First-principles data

- Bi₃Te₄ (Cmmm): r2SCAN+rVV10 calculated band gap 0.0 eV
- ScRuRhAl (Pmmm): r2SCAN (remark: metallic, and in good metals electrons carry most of the heat) Pugh ratio (K/G) 2.09, longitudinal sound velocity 6.16 km/s, transverse sound velocity 3.33 km/s, vm 3.72 km/s, Debye temperature 452 K, minimum phonon thermal conductivity 1.2 W m-1 K-1
- BaTeSe (Cc): r2SCAN+rVV10 dNN(Te–Se) 2.63 Å, dNN(Ba–Te) 3.38 Å
- ZrGaAl₆ (Cmmm): r2SCAN 3p-projected electron count per Al site in the occupied bands 2.0, aluminum 3p band centre (filled states only, Fermi level at zero) -4.06 eV